formula	space group	case	functional	remark	result
BP	P63/mmc	+0.5% uniaxial strain along [1-100]	rev-vdW-DF2	-	E_strain 0.455 meV/atom; σ (uniaxial, tension positive) 1.895 GPa
WSeTe	-	sheet, +2.25% uniaxial strain along a shortest lattice vector, other dimensions held	Stillinger-Weber (force field)	-	E_strain 5.539 meV/atom; uniaxial membrane stress (negative in compression) 2.288 N/m
In2AlGaAs4	Pm	+1.5% biaxial strain in the (010) plane	PET-OMat-S (machine-learned potential)	-	E_strain 4.111 meV/atom; mean in-plane stress (negative in compression) 1.621 GPa
ZrTiO4	C2/m	+0.75% biaxial strain in the (010) plane	DFT-PBEsol	-	E_strain 1.504 meV/atom; mean in-plane stress (negative in compression) 2.404 GPa
tetragonal Cd3F2Br4	#139	+2.4% equibiaxial strain in (001)	DFT-PBEsol	-	E_strain 6.403 meV/atom; mean in-plane stress (negative in compression) 1.363 GPa
β-quartz SiO2	-	-1% equibiaxial strain in (0001)	PBE+D3(BJ)	-	E_strain 1.015 meV/atom; mean in-plane stress (negative in compression) -1.171 GPa
orthorhombic PtCu4	#71	+0.8% equibiaxial strain in (001)	MACE-MPA-0 (machine-learned potential)	-	E_strain 1.154 meV/atom; mean in-plane stress (negative in compression) 1.791 GPa
cubic AsTe	#225	[111] axis strained uniaxially by +0.8%	DFT-PBE	-	E_strain 0.032 meV/atom; σ (uniaxial, tension positive) 0.218 GPa
tetragonal ordered PbHf0.5Ti0.5O3	#87	biaxially strained by +1.6% in the (001) plane, cell otherwise fixed	DFT-PBEsol	doubtful	E_strain 7.295 meV/atom
orthorhombic RuCuAl2	#67	shear strain of +1.5% between the [010] and [001] directions	MACE-MPA-0 (machine-learned potential)	-	E_strain 0.847 meV/atom; shear stress σs 1.336 GPa
rhombohedral ordered Cd0.5Hg0.5S	#160	-2.4% equibiaxial strain in (0001)	DFT-PBE	-	E_strain 9.266 meV/atom; mean in-plane stress (negative in compression) -2.243 GPa
rhombohedral ordered PbTe0.5S0.5	#166	[11-20] axis strained uniaxially by -1%	MACE-MPA-0 (machine-learned potential)	-	E_strain 0.430 meV/atom; σ (uniaxial, tension positive) -0.435 GPa